First-principles data

When CH₂NH₂ on the (321) surface of molybdenum is calculated with rev-vdW-DF2, the shortest bond from adsorbate C to surface Mo is 2.36 Å, the shortest bond from adsorbate N to surface Mo is 2.16 Å, the C-H bond length within the adsorbate is 1.10 Å, the C-N bond length within the adsorbate is 1.49 Å and the N-H bond length within the adsorbate is 1.02 Å.